Formula  Case  Theory  Remark  Result
NbIr/3C-SiC(110) interface  -  DFT-r2SCAN  -  interface energy 2.09 J/m²
film of KI(110) [Fm3̄m] on CuGaSe₂(101) [I4̄2d]  -  r2SCAN+rVV10 with HSE06 band edges  -  valence offset (film less substrate) -1.80 eV; conduction offset (film less substrate) 1.55 eV
ZrPd₃/O-terminated diamond(001) interface  -  r2SCAN with HSE06 band edges  this method failed its lab check  electron barrier 3.27 eV; hole barrier 2.03 eV
PrAlO₃(112̄0) [R3̄c]/SrBi₂O₄(100) [C2/m] stack  -  r2SCAN+rVV10  -  work of separation 0.45 J/m²; shortest distance across 2.54 Å; interface dipole 1.02 eV
Hf₃Ge(110) [P4₂/n]/WS₂(0001) [P6₃/mmc] stack  -  r2SCAN+rVV10  -  shortest distance across 2.43 Å; interface dipole -0.63 eV
ZrVSi on AlGaN2(000-1)  -  r2SCAN with HSE06 band edges  this method failed its lab check  electron barrier 1.66 eV; hole barrier 2.52 eV
film of BaO(100) [Fm3̄m] on CuAlO₂(101̄0) [P6₃/mmc]  -  r2SCAN+rVV10 with HSE06 band edges  -  valence offset (film less substrate) 0.70 eV; conduction offset (film less substrate) 0.42 eV
TaIr on diamond(001)  -  DFT-r2SCAN  -  interface energy 4.07 J/m²
film of CsPbCl₃(110) [Pm3̄m] on RbHgF₃(110) [Pm3̄m]  -  r2SCAN+rVV10 with HSE06 band edges  -  valence offset (film less substrate) 1.25 eV
ScB₁₂(111) [Fm3̄m]/Au(111) [Fm3̄m] stack  -  r2SCAN+rVV10  -  work of separation 2.81 J/m²; shortest distance across 2.17 Å; contact potential -0.04 eV
Al substituting for Si at the TiSi(001)/Si(111) interface  0.49×10¹⁴ cm⁻²  DFT-r2SCAN  a nearly equal site gives another shift; the contact is strongly strained; an idealized interface; this method failed its lab check  segregation energy (from the interior of Si) -0.86 eV; segregation energy (from the interior of TiSi) -0.63 eV
LiBr(110) [Fm3̄m]/ZnPtF₆(011̄2) [R3̄] stack  -  r2SCAN+rVV10  -  work of separation 0.70 J/m²; shortest distance across 1.79 Å; interface dipole -1.12 eV
film of LaYO₃(001) [Pnma] on Rb₂Te(110) [Fm3̄m]  -  r2SCAN+rVV10 with HSE06 band edges  -  valence offset (film less substrate) -1.15 eV; conduction offset (film less substrate) 2.69 eV
film of AgAlO₂(112̄0) [P6₃/mmc] on SrCaSi(101) [Pnma]  -  r2SCAN+rVV10 with HSE06 band edges  -  valence offset (film less substrate) -2.17 eV; conduction offset (film less substrate) -0.13 eV
rutile-type MgF₂(110) covered by Ta(110)  -  r2SCAN+rVV10  this method failed a lab check: a work of adhesion's change between two substrates  work of separation 0.82 J/m²; work of adhesion (at most twice the metal's surface energy) 0.82 J/m²; contact angle 135 degrees
Ho(101̄0) [P6₃/mmc] on top of LuNbO₄(010) [C2/c]  -  r2SCAN+rVV10 with HSE06 band edges  this method failed a lab check: a barrier's change between two metals on one substrate; 4f levels left out  electron barrier 0.58 eV; hole barrier 4.62 eV
Pd₂Ge/CdTe(110) interface  -  DFT-r2SCAN  -  interface energy 0.77 J/m²
TiPt₃/4H-SiC(0001̄) interface  -  DFT-r2SCAN  -  interface energy 1.00 J/m²
TaSi₂(101̄1) [P6₄22]/ZnGa₂S₄(100) [I4̄] stack  -  r2SCAN+rVV10  this method failed a lab check: work of separation  work of separation 1.00 J/m²
Fm-3m Li2Se(110) on Pm-3m CsPbBr3(110)  -  r2SCAN+rVV10 with HSE06 band edges  -  valence offset (film less substrate) -0.62 eV
rutile-type MgF₂(100) covered by Ag(001)  -  r2SCAN+rVV10  this method failed a lab check: a work of adhesion's change between two substrates  work of separation 0.34 J/m²; work of adhesion (at most twice the metal's surface energy) 0.34 J/m²; contact angle 138 degrees
crystalline WAlN₂ on amorphous ZrO₂, with 7 interfacial O atoms per nm²  -  DFT-r2SCAN  a learned potential made the glass; this method failed its lab check  effective work function 4.378 eV
largely disordered Tl₃W on amorphous HfSiO₄, with 2 interfacial O atoms per nm²  -  r2SCAN with HSE06 band edges  a learned potential made the glass; doubtful  hole barrier 4.295 eV
film of NbRuSb(110) [F4̄3m] on AlInAs₂(100) [P4̄m2] [zincblende (110)]  -  r2SCAN+rVV10 with HSE06 band edges  -  valence offset (film less substrate) 0.85 eV; conduction offset (film less substrate) 0.45 eV